r2SCAN+rVV10 with HSE06 band edges run on Fm-3m Au(110) on Fm-3m SrF2(110), fit 4 (remark: this method failed a lab check: a barrier's change between two metals on one substrate) finished: Φ_Bn = 4.45 eV, Φ_Bp = 4.62 eV